Crystal & Case & Theory & Remark & Quadrupole coupling C_Q of ¹⁷O [MHz] \\
\hline
underdense amorphous InGaZnO$_4$ of density 5.24 g/cm³ & O atom (bonded to 2 In and 1 Ga; 3.87 Å from the defect) at an O vacancy (charge +2; the missing O was bonded to 1 In and 2 Ga; nearest metals Ga at 1.9 Å, Ga at 2.0 Å, In at 2.6 Å, In at 3.0 Å and Zn at 3.5 Å) & LAK on r²SCAN geometries & such values missed their lab check; a learned potential made the glass & 3.61 \\